Simulation summary

Compound	Space group	System	Method	Remark	Combined area of the spin-up and spin-down Fermi surfaces [Å⁻²]	⟨vF⟩ [×10⁵ m/s]	N(EF) [states/(eV atom)]
LiIr3	Imm2	-	PBEsol	not checked against measurements	40.0	5.66	0.697
orthorhombic Nb5B6	Cmmm, no. 65	with b the longer of the a and b axes	PBEsol	not checked against measurements	24.8	6.35	0.277